First-principles data

[B2GP-PLYP-D3(BJ)//ωB97X-D3(BJ)] gaseous MnCp(CO)(NH3), name: ammine(carbonyl)(cyclopentadienyl)manganese (remark: the singlet is spin-contaminated, so the true gap is probably about twice this; a ground state's spin is unsure; spin-contaminated): ΔE_elec(singlet − triplet) = -0.38 eV
[ωB97M-V//ωB97X-D3(BJ)] gaseous Cu(OH)(iPr-amd)⁺, triplet, cation of: (N,N'-diisopropylacetamidinato)(hydroxo)copper (remark: the singlet is spin-contaminated, so the true gap is probably about twice this): ΔE_elec(singlet − triplet) = 0.08 eV